{"compound": "unmodified anatase TiO2(101)", "system": "etch step CH3F(g) → CH3 (on 1 O) + F (on 1 Ti) (CH3F breaking its C-F bond), surface area of 1.16 nm² per cell", "method": "r2SCAN+rVV10", "interatomic F-C distance in the activated complex (bond cleaved by the reaction) [angstrom]": 1.94, "lower bound on the imaginary frequency of the transition state [cm-1]": 613}
{"compound": "clean m-HfO2(-111)", "system": "etch step CH3F(g) → CH3 (on 1 O) + F (on 1 Hf) (CH3F breaking its C-F bond), surface area of 1.31 nm² per cell", "method": "r2SCAN+rVV10", "interatomic F-C distance in the activated complex (bond cleaved by the reaction) [angstrom]": 1.95, "lower bound on the imaginary frequency of the transition state [cm-1]": 574}
{"compound": "bare Ti(0001)", "system": "etch step CH3F(g) → CH3 (on 3 Ti) + F (on 3 Ti) (CH3F breaking its C-F bond), 1.19 nm² cell", "method": "r2SCAN+rVV10", "remark": "r2SCAN+rVV10's magnetism here may be an artefact", "interatomic F-C distance in the activated complex (bond cleaved by the reaction) [angstrom]": 1.64, "lower bound on the imaginary frequency of the transition state [cm-1]": 810}
{"compound": "adsorbate-free Ir(111)", "system": "etch step CHF3(g) → CHF2 (on 1 Ir) + F (on 1 Ir) (CHF3 breaking its C-F bond), surface area of 1.02 nm² per cell", "method": "r2SCAN+rVV10", "remark": "a structure isn't fully relaxed", "interatomic F-C distance in the activated complex (bond cleaved by the reaction) [angstrom]": 2.13, "lower bound on the imaginary frequency of the transition state [cm-1]": 467}